{"compound": "anatase (TiO2)", "system": "Co_Ti defect, charge +1, spin 1, about Cs symmetry, nucleus: Ti with 6 O at 1.94 to 2.00 Å, 3.01 Å from the atom with the most spin", "method": "HSE06", "remark": "not checked against measurements; a lower, rearranged state exists", "e²qQ/h of ⁴⁷Ti [MHz]": 6.98, "EFG asymmetry parameter η": 0.20}